{"compound": "RuAl2", "space_group": "Fddd", "system": "+0.5% biaxial strain in the (100) plane", "method": "PBEsol", "strain energy [meV per atom]": 0.849, "average in-plane stress (tensile positive) [GPa]": 1.965}
{"compound": "alpha-Ta2C", "space_group": "P-3m1", "system": "+3.6% shear strain between [11-20] and [1-100]", "method": "MACE-MPA-0 (machine-learned potential)", "strain energy [meV per atom]": 8.937, "shear stress [GPa]": 5.768}
{"compound": "ordered Al0.75Ga0.25P0.5As0.5", "space_group": "Amm2", "system": "+1.6% uniaxial strain along [100], other dimensions held", "method": "PET-OMAD-S (machine-learned potential)", "strain energy [meV per atom]": 2.287, "σ (uniaxial, tension positive) [GPa]": 2.089}
{"compound": "BaAgGa3", "space_group": "I4mm", "system": "+1.6% biaxial strain in the (001) plane", "method": "r²SCAN", "remark": "doubtful", "strain energy [meV per atom]": 2.833}
{"compound": "ZnS", "space_group": "P3m1", "system": "-0.5% biaxial strain in the (10-10) plane", "method": "PBEsol", "strain energy [meV per atom]": 0.419, "average in-plane stress (tensile positive) [GPa]": -0.702}
{"compound": "SrBiBS4", "space_group": "C2/m", "system": "+2.4% biaxial strain in the (100) plane, other dimensions held", "method": "r²SCAN", "strain energy [meV per atom]": 6.432, "average in-plane stress (tensile positive) [GPa]": 1.656}
{"compound": "Mn3Si", "space_group": "Fm-3m", "system": "-2.4% uniaxial strain along [001]", "method": "r²SCAN", "remark": "doubtful", "strain energy [meV per atom]": 4.928, "σ (uniaxial, tension positive) [GPa]": -6.160}
{"compound": "AlB7N8", "space_group": "P3m1", "system": "-0.5% biaxial strain in the (0001) plane", "method": "GFN1-xTB (tight binding)", "strain energy [meV per atom]": 0.862, "average in-plane stress (tensile positive) [GPa]": -4.264}
{"compound": "wurtzite CdTe", "space_group": "P63mc", "system": "-1% uniaxial strain along [0001]", "method": "LDA", "strain energy [meV per atom]": 0.861, "σ (uniaxial, tension positive) [GPa]": -0.590}
{"compound": "ordered In0.25Ga0.25Al0.5N", "space_group": "P-42m", "system": "+2.4% biaxial strain in the (110) plane", "method": "r²SCAN", "strain energy [meV per atom]": 15.99, "average in-plane stress (tensile positive) [GPa]": 9.017}
{"compound": "MgCd5Te6", "space_group": "C222", "system": "+1.5% shear strain between [010] and [001]", "method": "r2SCAN+D3(BJ)", "strain energy [meV per atom]": 0.473, "shear stress [GPa]": 0.293}
{"compound": "Mg2CuGaSe4", "space_group": "I-42m", "system": "+1.6% uniaxial strain along [110]", "method": "r²SCAN", "strain energy [meV per atom]": 1.230, "σ (uniaxial, tension positive) [GPa]": 1.012}